Computed values

| Crystal | System | Method | Remark | Energy change on moving the solute from a substitutional site in bulk W to the segregation site [eV] |
|---|---|---|---|---|
| bcc W Σ5 (001) twist grain boundary containing Si | substituting on the most compressed W site, one solute atom per 1.00 nm² | r2SCAN | this method missed its lab check | -0.62 |